DFT results

We ran GW (G0W0@r2SCAN) on a 2D sheet of orthorhombic ScSCl (space group Pmmn) (layer count 2) and found that its calculated Eg^dir is 4.208 eV.

We ran HSE06 on monoclinic ZrNbO₄F (space group C2/m) (remark: doubtful: two programs disagree under PBEsol) and found that its ΔEf is -3.3 eV/atom.